DFT results

ScMo2B6 [R-3m] / DFT-PBEsol / logarithmic mean energy of the phonons that couple: 27.4 meV / London penetration depth without defects: 46 nm / coherence length without defects: 46 nm / spread of the superconducting gap over the Fermi surface: 44 % / product of λ and the phonons' mean square energy: 1249 meV²
B1 ThAs / DFT-PBEsol / logarithmic mean energy of the phonons that couple: 12.9 meV / product of λ and the phonons' mean square energy: 76 meV²